## polar o-HfO2 with 6.25% of the cations replaced by Sc and 1.56% of the O sites left vacant as compensation, lattice-matched to the polar phase's (001) plane under +2% biaxial strain, own minimum-energy orientation, cation disorder from a single Hf30Sc2O63 SQS
r²SCAN+rVV10 results
average QTAIM atomic charge of Sc: 2.12 e
average QTAIM atomic charge of Hf: 2.73 e
average QTAIM atomic charge of O: -1.37 e

## monoclinic HfO2 (P21/c), titanium–fluorine defect pair (Ti_Hf–F_O), O site, CN = 3 (Hf), d_avg = 2.08 Å, M = 0 μB (q = +1), 1 μB (q = 0), metastable at q = 0
HISS + one-dimensional multiphonon theory with HSE06 coupling results
remark: other routes probably dominate; depends on where the coupling is taken; such values missed their lab check badly, and real capture can be far faster
σn(T = 300 K) for direct multiphonon capture of an electron at a defect of charge +1: 3.1e-19 cm²

## vacancy-compensated Ga-doped ZrO2 in the antipolar Pbca structure, 6.25% Ga on cation sites, 1.56% V_O on O sites, lattice-matched to the polar phase's (001) plane under 0% biaxial strain, own minimum-energy orientation, cation disorder from a single Zr30Ga2O63 SQS
r²SCAN results
remark: not checked against measurements
energy difference from the polar Pca2_1 film, E − E_film(Pca2_1): 10.6 meV per formula unit

## a-Ga-Zn-O (cation ratio Ga:Zn = 5:1), O atom (bonded to 3 Ga and 1 Zn; to 2 Ga and 1 Zn without the defect; 3.60 Å from the defect) at interstitial H (charge -1; as a hydroxyl; nearest metals Ga at 2.2 Å, Zn at 2.5 Å, Ga at 2.5 Å, Ga at 2.7 Å and Ga at 3.1 Å)
r²SCAN results
remark: not checked against measurements; a learned potential made the glass; metals trap two of the electrons; includes a lasting rearrangement of the glass; without the cell's charged background, about 0.2 eV higher per unit of positive charge; with the core hole its sign may differ
initial-state O 1s core-level shift (CLS) from the mean O binding energy in the defect-free film: -0.61 eV
change in the atom's initial-state O 1s binding energy on introducing the defect: -0.18 eV

## the reaction NiCp(NO)(g) + 2 Al(CH3)3(g) + H2(g) → NiAl(s) + AlCp(g) + CO(g) + 1/2 N2(g) + 5 CH4(g)
CCSD(T) with measured sublimation enthalpies and rev-vdW-DF2's formation energy of the solid results
ΔH(298 K) of reaction: -4.58 eV

## MgZnSe2 (P-4m2), Hf on Mg's site, an ordered alloy
r²SCAN+rVV10 results
remark: the spin is unsure
no. of unpaired e⁻ (charge +2): 0.0
no. of unpaired e⁻ (charge +1): 1
no. of unpaired e⁻ (charge 0): 0.0
Hf site-projected magnetic moment inside the PAW augmentation sphere, defect charge +1: 0.62 μ_B

## AlH(CH3)2* decomposition to Al(CH3)2* + H* over Al/Sc-terminated Al3Sc(111) with 10.3 atoms/nm² of predeposited scandium, cell cross-section 1.16 nm^2
r²SCAN+rVV10//rev-vdW-DF2 results
remark: this method puts whole depositions too far uphill; the program warned about an electronic state; it may split as it lands; may include the slab's own magnetism
reaction energy with each species adsorbed separately: -0.53 eV

## 1.3×10²¹ cm⁻³ Be-doped SiC (polytype 4H, P63mc, C-site dopant fraction 2.78%), periodically repeated neutral dopants, k site coordinated by 4 Si, r2SCAN lattice constants of the pristine host, site symmetry 3m, no SOC
HSE06 on r²SCAN geometries results
remark: not checked against measurements; another form is close in energy, and other methods may prefer it
net magnetic moment per dopant: 2 μ_B
atom-resolved magnetic moment M(Be): 0.43 μ_B
moment carried by the atoms neighbouring beryllium: 0.40 μ_B

## zinc blende InAs (F-43m), aluminum interstitial (Al_i), charge +3, defect conc. 1E20 cm-3, w/o free-carrier scattering
r²SCAN + T-matrix and Boltzmann transport results
remark: this method missed its lab check on dopants that give free carriers; the defect's scattering is probably a little low; the host's gap nearly or wholly closes in this functional
lattice thermal conductivity at 300 K with a boundary scattering length of 20 nm: 2.30 W/m-K
lattice thermal conductivity at 300 K with a boundary scattering length of 100 nm: 4.27 W/m-K
lattice thermal conductivity at 300 K with a boundary scattering length of 1000 nm: 8.34 W/m-K

## gaseous Sn(iPr), name: isopropyltin
binary-encounter-Bethe (BEB) theory on G0W0 levels//ωB97X-D3(BJ) results
remark: not checked against measurements
electron ionization (EI) cross-section peak energy: 60 eV

## wurtzite AlN, substitutional yttrium on the aluminum site (Y_Al), charge +1, spin 1/2, about Cs symmetry, nucleus: N with 3 Al at 1.91 to 1.96 Å and 1 Y at 2.21 Å, with the most spin
HSE results
¹⁴N principal hyperfine coupling constant (smallest in magnitude): -7.49 MHz
principal component of A(¹⁴N) with the second-largest magnitude: -7.53 MHz
largest-magnitude principal value of the ¹⁴N hyperfine tensor: 90.0 MHz
core-polarization contribution to the ¹⁴N isotropic hyperfine coupling constant: -32.5 MHz

## C-type Y2O3, substitutional iron on the yttrium site (Fe_Y), on Y bonded to 6 O at 2.28 Å on average, magnetization 3 μB per cell at charge +2 and 4 μB per cell at charge +1
DD-r²SCAN results
mass-weighted structural difference ΔQ = (Σ mi ΔR_i²)^½ between charge states +2 and +1: 2.27 amu^½ Å
maximum ionic displacement between the +2 and +1 charge states: 0.29 angstrom

## elementary step cyclo[CH(O)CHCHCH2CHCH]* + O* -> cyclo[CH(O)CHCHCHCHCH]* + OH* on the Rh(100) surface
rev-vdW-DF2 results
transition-state C–H bond length for the bond being broken: 1.33 angstrom
H-O bond length in the transition state (forming bond): 1.21 angstrom
transition-state imaginary-mode wavenumber with immobile slab atoms, sign dropped: 1196 cm-1
Bader charge on the adsorbate in the transition state (net): -1.10 e
zero-point energy correction to the forward activation energy: -0.12 eV

## β-Si3N4(0001) with 6.0 NH2 and 6.0 NH per nm², reaction N-AlEt2* + N2H4 → N-AlEt(NHNH2)* + C2H6 (co-reactant's ligand exchange; following N-H* + AlEt3 → N-AlEt2* + C2H6; the grafted Al is bonded to one N and two NH2 of the surface), 1.50 nm² cell
r²SCAN+rVV10 results
vacuum-aligned highest occupied eigenvalue of the slab in the final state without any gas-phase product: -4.59 eV
position of the reacted slab's lowest empty electronic state relative to E_vac after release of any product gas: -0.94 eV
outward dipole of the supercell after the reaction and removal of any gaseous by-product, minus that of the pre-reaction surface: -0.12 e Å

## Si–Si hydrolysis of SiH(SiH3)F-SiH3 (silicon cluster model, aqueous, NH3-assisted), associative attack at 1 molar etchant, with 3 more water molecules included explicitly
r²SCAN-D4/SMD//B3LYP-D4 results
remark: this method missed its lab check
ΔG‡(25 °C, largest rise from reactants or any earlier minimum): 47.2 kJ mol⁻¹
log10 of the Eyring rate constant per bond (s⁻¹) at 25 °C and 1 M etchant: 4.5

## single manganese adatom at an A-type step, with its square microfacet, on Pt(111)
GGA-PBEsol results
remark: the same calculation in r2SCAN+rVV10 missed its lab check on metal adatoms
adsorption energy at the step foot, relative to the free atom (negative = bound): -5.315 eV

## dried amorphous SiO2, with strained, exposed Si and 1.4 free OH per nm², C atom (bonded to H, 2 C and Mo; one of 12 alike) of intact adsorbed Mo(C6H6)2, coverage 0.69 per nm²
r²SCAN ΔSCF on r²SCAN+rVV10 geometries results
remark: its lab check passed, but had no case like this; one small patch, and a learned potential made the glass; the surface is metastable, as it has a lower form
C 1s binding energy (referenced to the vacuum level of the adsorbate-free surface, calibrated to one measured line): 291.14 eV

## Ga vacancy with added 3 H near the interface of SiO2 on the polar faces of GaN, SiO2/GaN interface 1, gallium-polar (0001) orientation of the GaN, 3.3 Å into the GaN
r²SCAN results
remark: one site in one model; a broken-symmetry spin state; not checked against measurements
EB (positive = exothermic binding) from 3 atomic H, same charge +1 on both sides of the reaction: 13.72 eV

## I* on Si-terminated TaSi2(10-12) pre-covered with 15.7 Si nm⁻², cell cross-section 1.53 nm^2
RPBE//rev-vdW-DF2 results
remark: the same calculation in rev-vdW-DF2 missed its lab check on clean surfaces; the surface itself rearranges; the layer rearranges into a lower form than its reference; the layer is metastable
adsorbate binding energy (negative = attractive): -2.06 eV
adsorption energy difference from the bare surface (positive if weaker): -0.03 eV

## amorphous Ga2O3, O atom (neighbours Ga at 1.86 Å (which has 4 O), Ga at 1.92 Å (5 O), Ga at 1.98 Å (6 O)), defect-free, quenched sample 8, 1 eV broadening, energy scale calibrated to ZnO's measured peak
r²SCAN with half a core hole results
remark: not checked against measurements; a learned potential made the glass
peak absorption cross section at the oxygen K edge (1st peak out of 2): 1.31 Mb
O K-edge absorption cross section at the 2nd of 2 peaks: 1.12 Mb

## the reaction Ir(EtCp)(CO)2* → Ir(CO)2* + (EtCp)* on Ir(111) precovered with 5.6 NH per nm², 1.61 nm² cell
rev-vdW-DF2 results
remark: this method missed its lab check on clean surfaces' barriers; the layer rearranges into a higher form than its reference, and a lower one may exist; an adsorbate's ring lies on the surface, and has nearly left its metal; the layer has a lower arrangement that the search missed; the barrier may be too high, as the path starts above the reactants' lowest state; the search may have missed a lower arrangement of the layer; no saddle, and the path may rise further
proposed-path barrier height above the adsorbed initial state: 0.76 eV

## Ru at the Cu(111)/Ta-terminated rock-salt TaN(111) coincidence interface, one solute per 0.72 nm² of interface, lattice-matched at 13:9 surface cells with a 13.9° twist, mismatch strain of -2.3% and -2.3% taken up by TaN
RPBE results
remark: not checked against measurements; an idealized interface, with no sites tried inside the TaN; the partner has distorted
solute segregation energy to the lowest-energy site from a substitutional site in bulk Cu (negative if bound): -0.79 eV

## NbN (Fm-3m), uniaxial tension along [111] superimposed on a constant hydrostatic pressure of 4 GPa, other stress components relaxed, stress and strain relative to the hydrostatic state
r²SCAN results
remark: in r2SCAN the structure is unstable, or nearly so, even before it's strained
dilatation at 15% applied strain in tension: 2.9 %
dilatation at 17.5% applied strain in tension: 3.7 %
dilatation at 20% applied strain in tension: 4.7 %
dilatation at 22.5% applied strain in tension: 5.9 %
dilatation at 25% applied strain in tension: 7.2 %
dilatation at 27.5% applied strain in tension: 8.6 %

## thermal ALD of MoSi2 on Si-terminated hexagonal MoSi2(10-11) from Mo(N(CH3)2)4, then SiH3Cl, doses: 10 Pa for 2 s then 100 Pa for 10 s, with 5 s purges
a mean-field microkinetic model on r²SCAN+rVV10//rev-vdW-DF2 (worse than guessing on published processes) results
remark: this model missed its lab check; growth from the precursor alone may be false; the model has no sink for the precursor's carbon, so any that stays limits growth; saturation is unsure, as dense layers rebuild the surface; unlimited, CVD-like growth from an endless supply of gas, off the film's composition
net Mo gain per ALD cycle at a substrate temperature of 300 °C: 79000 atoms/nm²
net Si gain per ALD cycle at a substrate temperature of 300 °C: 4.9 atoms/nm²